Simulation summary

Within DFT-r2SCAN, Sn5Ge3O8 in I4mm is found to have a strong-absorption edge at α = 10 × 10⁴ cm⁻¹ of 2.675 eV, a reflectance at 589 nm of 25.30 %, a n at 589 nm of 3.024, an extinction coefficient at 589 nm of 0.025, a n at 193 nm of 1.420 and an extinction coefficient at 193 nm of 1.494.
Within TASK, SnO in Pmn2_1 (-1.5% biaxial strain in the (100) plane, other dimensions held) is found to have a theoretical minimum direct band gap of 3.066 eV. In experiments on unstrained SnO (P4/nmm), the smallest direct gap is 2.5 eV.
Within DFT-PBEsol, Cr4Fe2AlGa in Pmmn is found to have a density of states within about 0.4 eV of the Fermi energy of 0.828 states/eV per atom.
Within PET-OMat-S (machine-learned potential), LaPtO4 in P-1 is found to have a modulus of rigidity (Hill average) of 28.03 GPa, an aggregate Young's modulus Y (VRH) of 75.11 GPa, a VRH Poisson's ratio of 0.340, a longitudinal wave velocity of the polycrystalline aggregate of 3.933 km/s, a transverse elastic wave velocity in the polycrystal of 1.937 km/s and an elastic-constant Debye temperature TD of 264.1 K.
CO2 in P4_2/mnm was studied in MVS, where its effective mass of electrons equals 0.70 m₀.
Within DFT-r2SCAN, PdNiCuSn in Pmmm (+3.6% shear strain between [001] and [010]) is found to have a mean nearest-neighbour (NN) spacing of 2.666 Å, a shortest bond length from Cu to its first coordination sphere of 2.666 Å and a longest Cu–neighbour distance in the first coordination sphere of 2.796 Å.
Within DFT (LDA), KTlPb2Br6 in R3 is found to have an effective mass of electrons of 0.59 m₀.
Within MACE-MPA-0 (machine-learned potential), Ga4BAs3Sb2 in Cm is found to have a modulus of rigidity (Hill average) of 29.94 GPa, an aggregate Young's modulus Y (VRH) of 77.18 GPa, a VRH Poisson's ratio of 0.289, a Vickers hardness (empirical model) of 4.521 GPa, a longitudinal wave velocity of the polycrystalline aggregate of 4.353 km/s and a transverse elastic wave velocity in the polycrystal of 2.373 km/s.
Within DFT-PBEsol, TiCo3Al2 in P4/mmm is found to have a c13 of 136.9 GPa, a c33 of 304.3 GPa, a c44 of 113.7 GPa, a largest local spin magnetic moment μ_spin of 0.368 Bohr magnetons, a magnetocrystalline anisotropy energy (MAE, easy axis positive) of 0.000 meV/atom and a MAE density (easy axis if positive) of 0.001 MJ/m³.
Within DFT-r2SCAN, MgCd3Zn2Se6 in Cm (-1.5% biaxial strain in the (001) plane) is found to have a volume of 26 Å^3/atom.
Pb3Sn3S2Te4 in P4mm was studied in DFT-r2SCAN, where its volume equals 32 Å^3/atom.
Within DFT-PBEsol, Mg6S2SeTe3 in P3m1 is found to have a theoretical energy gap of 1.5 eV.
Within PET-OMat-S (machine-learned potential), Ti3Te4 in C2/m is found to have a formation enthalpy of -0.7 eV/atom.
Ca2AgSbS4 in Imma (Imma order with 46% unlike pairs) was studied in DFT-PBEsol, where its energy relative to the P2/m ordering equals -0.630 meV/atom.
Within r2SCANh, C10H12N2O8S2 in P-1 is found to have a theoretical energy gap of 4.9 eV.
In4BiTe3 in I4/mmm was studied in PET-MAD-S 1.6 (machine-learned potential), where its bulk modulus B equals 47 GPa.